Computed values

pair of neutral B and P atoms in vacuum, head-on impact, CM-frame energies, lowest electronic state obtained by scalar-relativistic MP2 (remark: not checked against measurements) → apsis of the collision at 1 eV 1.314 Å, apsis of the collision at 3 eV 1.255 Å, apsis of the collision at 10 eV 1.125 Å, apsis of the collision at 30 eV 0.932 Å, apsis of the collision at 100 eV 0.657 Å, apsis of the collision at 300 eV 0.4523 Å
pair of neutral Pb and Bi atoms in vacuum, head-on impact, CM-frame energies, lowest electronic state obtained by scalar-relativistic CCSD(T) (remark: not checked against measurements; lacks spin-orbit coupling, which matters here) → apsis of the collision at 1 eV 2.170 Å, apsis of the collision at 3 eV 2.065 Å, apsis of the collision at 10 eV 1.867 Å, apsis of the collision at 30 eV 1.630 Å, apsis of the collision at 100 eV 1.348 Å